First-principles data

Compound	Space group	Theory	Remark	Energy of mixing ΔE_mix (reference states: RbLiSnCl₆ and RbLiSnBr₆, both in space group P312) [meV per atom]
RbLiSnBrCl5	P1	WC	doubtful: it includes the strain energy of another functional's geometry	-0.123